According to HSE06, LuK$_{3}$Sb$_{2}$ (Ibam) has a calculated band gap of 1.6 eV. According to HSE06, Li$_{2}$TiO$_{3}$ (lithium metatitanate) (C2/m) has a calculated least direct gap of 4.87 eV and a density of 3.47 g/cm³. When Li2TiO3 (C2/c) is measured, the density is 3.46 g/cm³. At the r2SCAN+rVV10 level, Al$_{2}$CdSiAs$_{4}$ (I$\bar{4}$2m) shows a density of 4.43 g/cm³ and a cohesive energy of 3.63 eV/atom. According to HSE06, Th2ZrO6 (Imm2) has a calculated least direct gap of 5.53 eV, a density of 9.00 g/cm³ and an energy above competing phases of 92 meV/atom. According to r2SCAN, ReFeN$_{2}$ (P$\bar{6}$m2) (species: O2) has an energy given off on taking up O2 of 5.32 eV per molecule and a mass that the first step takes up as O2 of 7.9 %. At the r2SCAN level, VRh3Ge4 (Pm) shows a magnetic moment of 0.0 μB/atom. According to r2SCAN, SrNi2Pd3 (P6/mmm) has a formation energy of -0.2 eV/atom. At the HSE06 level, HfMgN$_{2}$ (I4$_{1}$/amd) shows a magnetic moment of 0.0 μB/atom.